DFT results

When Mo((CH3)3CN)2Cl2 adsorbed on Mo(110) precovered with 3.4 C2H5 per nm² (cell cross-section 1.75 nm^2) is calculated with rev-vdW-DF2 (remark: it may split as it lands), the shortest bond from adsorbate Mo to surface Mo is 2.51 Å, the nearest surface Mo distance from adsorbate N is 2.01 Å, the nearest surface Mo distance from adsorbate Cl is 2.61 Å, the r$_{max}$(C–C), adsorbate-internal bonds is 1.54 Å, the adsorbate Mo–N bond length is 1.95 Å and the longest intra-adsorbate C-N bond length is 1.49 Å.